| formula | space group | functional | bulk modulus B0 [GPa] | lab value |
|---|---|---|---|---|
| Cs2CuBiCl6 | P4/mmm | MACE-MPA-0 (machine-learned potential) | 19 | - |
| Hf | P6/mmm | MACE-MPA-0 (machine-learned potential) | 131 | Hf (P63/mmc): bulk modulus = 108 GPa (298 K) |